First-principles data

PBEsol at r²SCAN's lattice run on zinc-blende GaSb in F-43m, Si on Sb's site, charge -1, Td symmetry finished: average Si–Ga bond length (4 bonds of the defect Si, 64-site supercell, single k-point) = 2.432 angstrom